First-principles data

At the r2SCAN+rVV10 level, the reaction [C5HF6O2]* + HfCl4 → Cl* + [C5HF6O2]HfCl3* at a full inhibitor layer of hexafluoroacetylacetone (enol) (bound by Hhfac → C5HO2F6* + ½ H2; 2.7 per nm²) on Cu(111) (clean surface) (A = 1.48 nm² per cell) shows a Bader charge of the reacting Cu atom at the transition state of 0.14 e, a Bader charge of the reacting O atom at the transition state of -1.24 e, a Bader charge of the reacting Hf atom at the transition state of 2.51 e and a Bader charge of the reacting Cl atom at the transition state of -0.56 e.